Calculated properties

Task: estimate the CCSD(T)//ωB97X-D3(BJ) result for the gas-phase ion-pair formation e⁻ + MeNH2 → NHMe⁺ (rearranged) + H⁻ + e⁻ (parent molecule: methylamine) (remark: not checked against measurements).
Answer: thermochemical threshold E_th(0 K) 9.44 eV

Task: estimate the one-shot HSE06 on r2SCAN+rVV10 orbitals and geometries result for a freestanding Hf0.5Zr0.5O2 membrane with (101) faces and 5 cation layers, derived from the tetragonal P42/nmc polymorph (cations ordered in alternating Hf and Zr planes, 4 H2O added to each face of the 45 Å² surface cell, Miller indices for a 3.6 × 3.6 × 5.2 Å cell) (remark: not checked against measurements; it may have no barrier to the lower form; only metastable).
Answer: energy above the monoclinic bulk (space group P21/c), with H2O referenced to the free molecule at 0 K 76.0 meV per cation

Q: What does transition-state theory on r2SCAN+rVV10 give for the reaction Si-H* + aniline → Si-NHPh* + H2 on (NH2 + H)/Si(100)-(2×1) (1 NH2 and 1 H per dimer, all NH2 on the same side of the row) (cell footprint 1.18 nm², gas pressure set to 10 Pa) (remark: this method missed its lab check on sticking probabilities; with estimated vibrations)?
A: The log10 of net reaction events per site per second at 150 °C, disregarding competing reactions is -16.7, the log10 of net reaction events per site per second at 250 °C, disregarding competing reactions is -13.8, the log10 of net reaction events per site per second at 350 °C, disregarding competing reactions is -11.8 and the log10 of net reaction events per site per second at 450 °C, disregarding competing reactions is -10.4.

Q: What does r2SCAN+rVV10 give for Mg grown pseudomorphically on the clean TiN(100) surface (1 ML)?
A: The workfunction is 3.07 eV, the d_min(first layer–N_sub) is 2.15 Å and the magnitude of the Hirshfeld spin moment per top-layer atom is 0.00 μB.

Task: estimate the ωB97M-V/SMD//B3LYP-D4 result for the second transition state in the aqueous cleavage of the Si-C bond of Si(OH)3-C(SiH3)3 (a cluster model of SiC or SiCO) by OH⁻ (3 further explicit waters, etchant at 1 mol/L, associative path; at this point: Si-C breaks and H transfer).
Answer: Si(central)–C(leaving) Wiberg index 0.29, IAO net charge q(Si) of the central atom 1.84 e and leaving-carbon IAO charge -1.49 e

Task: estimate the DFT-HSE06 result for the hydrogen interstitial (H_i) in the vicinity of the Al2O3–4H-SiC(0001) interface (4.9 Å into the amorphous Al2O3 from interface 1, the Si face, (0001), of 4H-SiC against Al2O3, bonded to 1 O at charge +1, bonded to 2 Al at charge -1) (remark: one site in one model; this method missed its lab check).
Answer: isotropic HFCC (1H) of the atom with the largest spin population, charge state 0 1372.6 MHz

Q: What does rev-vdW-DF2 give for the formation of surface-bound CHCHCHCCH from adsorbed cyclo[CCHCHCHCH] on the Si termination of IrSi(011) (lattice constants b < a < c) (remark: the barrier may be too low, as DFT didn't follow the whole path)?
A: The length of the breaking C-C bond at the TS is 2.25 Å, the imaginary frequency of the transition state (magnitude, rigid slab) is 281 cm^-1, the net Bader charge of the adsorbate at the transition state is -1.21 e and the zero-point vibrational energy correction to the forward reaction barrier is -0.08 eV.

Q: What does rev-vdW-DF2 give for HCN(ads) on the mixed Ni–Si termination of NiSi(010) (unit cell edges b < a < c) (remark: this method missed its lab check)?
A: The ΔE_ads (negative for stable adsorption) is -1.77 eV and the ΔE_f (vs. CH4(g), NH3(g), H2(g)) is 1.44 eV.

Q: What does rev-vdW-DF2 give for HI bound to the Si-terminated (210) face of TiSi (unit cell with b < c < a) (remark: this method missed its lab check)?
A: The ΔE_ads (negative for stable adsorption) is -0.67 eV.

Q: What does transition-state theory on ωB97M-V//r2SCAN+rVV10 give for the reaction OH* + ethanedithiol → C2H5S2* + H2O (ethanedithiol = 1,2-ethanedithiol) on amorphous HfO2 surface with an OH density of 6.7 nm⁻² (cell footprint 1.19 nm², gas pressure set to 10 Pa) (remark: r2SCAN+rVV10 missed its lab check on sticking probabilities; a lower path may exist; one patch of a glass that a learned potential made)?
A: The Arrhenius E_a of the reaction from the adsorbed state at 250 °C is 0.64 eV, the log10 of the surface reaction rate constant relative to the adsorbed state, k in s⁻¹, T = 250 °C is 6.3 and the log10 of the reaction probability at 250 °C is -1.1.

Task: estimate the r2SCAN-D4//ωB97X-D3(BJ) result for the WCl4(AsH3) + Cl⁺ + 2e⁻ channel in the electron ionization of gas-phase WCl5(AsH3) (remark: not checked against measurements).
Answer: thermochemical threshold E_th(0 K) 15.85 eV

Task: estimate the DFT-r2SCAN result for a Ga atom (bonded to 5 O; 3.52 Å from the defect) at an O vacancy (charge 0; the missing O was bonded to 3 In and 1 Zn; nearest metals In at 1.4 Å, In at 2.0 Å, In at 2.7 Å, Zn at 2.7 Å and Ga at 3.1 Å) in amorphous InGaZnO4 generated with a cooling rate of 3 K/ps (remark: not checked against measurements; a learned potential made the glass; it may ionize in a larger cell; with the core hole its sign may differ).
Answer: initial-state Ga 1s binding energy relative to the average for gallium in the defect-free film -0.07 eV and Ga 1s binding energy shift without final-state effects, relative to the same atom in the absence of the defect -0.06 eV